{"compound": "reaction in water with H2O2 and Ti(OH)3(OTi(OH)3) as reactants and Ti(OH)3(OOH) and Ti(OH)4 as products", "system": "undissociated molecules at 1 mol/L in pure water, no explicit solvent", "method": "ωB97M-V/C-PCM//B3LYP-D4", "remark": "checked against only a few measurements", "Gibbs free energy change for the reaction at 25 °C [kJ/mol]": 8.1}
{"compound": "the aqueous reaction SiF2(SiH3)2 + H2O → SiF2(OH)(SiH3) + SiH4", "system": "undissociated molecules at 1 mol/L in pure water, no explicit solvent", "method": "r²SCAN-D4/SMD//B3LYP-D4", "remark": "checked against only a few measurements", "Gibbs free energy change for the reaction at 25 °C [kJ/mol]": -127.5}
{"compound": "the aqueous reaction CH3C(O)OOH + SiH(OH)(SiH3)(SnH3) → CH3COOH + Si(OH)2(SiH3)(SnH3)", "system": "undissociated molecules at 1 mol/L in pure water, no explicit solvent", "method": "DLPNO-CCSD(T)/CBS//B3LYP-D4 plus ωB97M-V/SMD solvation", "remark": "checked against only a few measurements", "Gibbs free energy change for the reaction at 25 °C [kJ/mol]": -442.7}
{"compound": "aqueous reaction between Ti(OH)3(OHf(OH)3) and H3PO4 that yields P(O)(OH)2(OHf(OH)3) plus Ti(OH)4", "system": "undissociated molecules at 1 mol/L in pure water, no explicit solvent", "method": "ωB97M-V/C-PCM//B3LYP-D4", "remark": "checked against only a few measurements", "Gibbs free energy change for the reaction at 25 °C [kJ/mol]": -2.4}
{"compound": "the aqueous reaction HF + In(OH)2(NHInF(OH)(H2O))(H2O) → In(OH)2(NH2)(H2O) + InF2(OH)(H2O)", "system": "undissociated molecules at 1 mol/L in pure water, no explicit solvent", "method": "ωB97M-V/C-PCM//B3LYP-D4", "remark": "checked against only a few measurements", "Gibbs free energy change for the reaction at 25 °C [kJ/mol]": -23.3}
{"compound": "solution-phase reaction SiH2F(SiH3) + H2O2 → SiH2F(OSiH3) + H2O (solvent: water)", "system": "undissociated molecules at 1 mol/L in pure water, no explicit solvent", "method": "PBE0-D3(BJ)/SMD//B3LYP-D4", "remark": "checked against only a few measurements", "Gibbs free energy change for the reaction at 25 °C [kJ/mol]": -509.3}
{"compound": "solution-phase reaction Si(CH3)2(OSiH3)2 + H2O → Si(OH)(CH3)2(OSiH3) + SiH3(OH) (solvent: water)", "system": "undissociated molecules at 1 mol/L in pure water, no explicit solvent", "method": "LC-ωPBE-D3(BJ)/SMD//B3LYP-D4", "remark": "checked against only a few measurements", "Gibbs free energy change for the reaction at 25 °C [kJ/mol]": 10.7}
{"compound": "solution-phase reaction SiH2F(GeH3) + H2O2 → H2O + SiHF(OH)(GeH3) (solvent: water)", "system": "undissociated molecules at 1 mol/L in pure water, no explicit solvent", "method": "ωB97M-V/SMD//B3LYP-D4", "remark": "checked against only a few measurements", "Gibbs free energy change for the reaction at 25 °C [kJ/mol]": -439.7, "electronic reaction energy ΔE [kJ/mol]": -457.4}